Computed values

compound; space group; system; method; result
Zr2PbP; P63/mmc; -1.5% biaxial strain in the (10-10) plane, other dimensions held; PET-MAD-S 1.6 (machine-learned potential); "energy relative to the unstrained cell 6.922 meV/atom; mean in-plane stress, positive in tension -3.424 GPa"
hafnium(IV) silicate (HfSiO₄); F4̄3m, no. 216; -2.4% uniaxial strain along [110]; DFT (PBEsol); "energy relative to the unstrained cell 2.682 meV/atom; uniaxial stress, positive in tension -1.560 GPa"
Cu2CdGeTe4; I-42m; +1.2% biaxial strain in the (001) plane; DFT (PBEsol); "energy relative to the unstrained cell 1.370 meV/atom; mean in-plane stress, positive in tension 0.687 GPa"
CaRhO6Br; P312; +1.2% biaxial strain in the (0001) plane; BLYP; "energy relative to the unstrained cell 2.467 meV/atom; mean in-plane stress, positive in tension 2.664 GPa"
hcp elemental iron; P6₃/mmc, no. 194; +3.6% shear strain between [11-20] and [1-100]; PET-OMAD-S (machine-learned potential); "energy relative to the unstrained cell 7.337 meV/atom; shear stress 6.711 GPa"
SrSn₃Ti₄O₁₂; Amm2, no. 38; -1% uniaxial strain along [010]; r2SCAN meta-GGA; "energy relative to the unstrained cell 0.526 meV/atom; uniaxial stress, positive in tension -1.306 GPa"
MgCd₃Se₄; C2/m, no. 12; +1% uniaxial strain along [100]; r2SCAN meta-GGA; "energy relative to the unstrained cell 0.551 meV/atom; uniaxial stress, positive in tension 0.901 GPa"
cobalt monoboride (CoB); Pnma, no. 62; +1.5% shear strain between [100] and [010]; DFT (PBEsol); "energy relative to the unstrained cell 0.942 meV/atom; shear stress 2.691 GPa"